Simulation summary

Ca5 Mg1 S6 (space group C2/m, monoclinic), (010) face, 11.8 Å thin film
functional: r²SCAN+D4
surface energy per unit area: 1.06 J/m²

InGa4NAs4 (space group R3m), (11-20) surface, 5.9 Å film
functional: DFT (PBEsol)
surface energy per unit area: 0.71 J/m²

Ga2 Te5 (space group I4/m, tetragonal), (101) face, 5.1 Å thin film
functional: r2SCAN meta-GGA
surface energy per unit area: 0.14 J/m²

SrCa2O3 (space group P-3m1), (10-10) surface, 9.0 Å film
functional: DFT (PBEsol)
surface energy per unit area: 1.90 J/m²

Ag2 Ge1 Hg1 Se1 Te3 (space group Cm, monoclinic), (010) face, 4.4 Å thin film
functional: PET-MAD-S 1.6 (machine-learned potential)
surface energy per unit area: 0.34 J/m²

Fe5 Ga1 (space group C2/m, monoclinic), (010) face, 8.0 Å thin film
functional: r2SCAN meta-GGA
surface energy per unit area: 2.22 J/m²

WPt3Cu2 (space group P4/mmm), (110) surface, 7.8 Å film
functional: HSE06 hybrid DFT
remark: doubtful: it includes the strain energy of another functional's geometry
surface energy per unit area: 2.24 J/m²

Au2 Cu1 (space group Pnma, orthorhombic), (100) face, 8.3 Å thin film
functional: DFT (PBEsol)
surface energy per unit area: 1.32 J/m²